First-principles data

Within ωB97M-V//r2SCAN+rVV10, atomic N on H/Si(110) with a single H bonded to each top Si atom (coverage 0.80 per nm², reacted: NH (with H from the surface, on Si)) (remark: not checked against measurements; other products may be lower) is found to have an adsorption energy of the reacted state relative to the gas-phase molecule (negative if exothermic) of -4.41 eV.
Within RPBE-D3//r2SCAN+rVV10, amorphous SiO2 bearing 4.1 OH per nm², with adsorbed SiH3(NiPr2) (coverage 0.69 per nm², reacted: split into SiC6H16N (on O) and H (on Si), 1 Si-H bond opened) (remark: the same calculation in r2SCAN+rVV10 missed its lab check; one small patch, and a learned potential made the glass; the surface is metastable, as it has a lower form; other products may be lower) is found to have an adsorption energy of the reacted state relative to the gas-phase molecule (negative if exothermic) of -1.72 eV.
Within r2SCAN+rVV10, acetylacetone (enol) adsorbed on hydroxylated monoclinic HfO2(001), with 7.6 bridging OH per nm² (coverage 0.95 per nm², reacted: split into C5H7O2 (on Hf) and H (on O), 1 O-H bond opened) (remark: not checked against measurements; other products may be lower) is found to have an adsorption energy of the reacted state relative to the gas-phase molecule (negative if exothermic) of -1.43 eV.
HBr adsorbed on bare α-Al2O3(0001) (coverage 0.73 per nm², reacted: split into Br (on Al) and H (on O), 1 Br-H bond opened) was studied in r2SCAN+rVV10 (remark: not checked against measurements), where its adsorption energy of the reacted state relative to the gas-phase molecule (negative if exothermic) equals -2.25 eV.
H2O2 adsorbed on Mo(110), with half a layer of O in threefold hollows (2×1) (coverage 0.89 per nm², reacted: split into 2 × OH (on Mo), 1 O-O bond opened) was studied in RPBE (remark: not checked against measurements; other products may be lower), where its adsorption energy of the reacted state relative to the gas-phase molecule (negative if exothermic) equals -4.87 eV.
hexafluoroacetylacetone (enol) adsorbed on Si0.5Ge0.5(100)-(2×1), with one H on each dimer atom (coverage 0.82 per nm², reacted: C5H3O2F6 (with H from the surface, on Si)) was studied in HSE06-D3//r2SCAN+rVV10 (remark: not checked against measurements; one random arrangement of the alloy; other products may be lower), where its adsorption energy of the reacted state relative to the gas-phase molecule (negative if exothermic) equals -1.77 eV.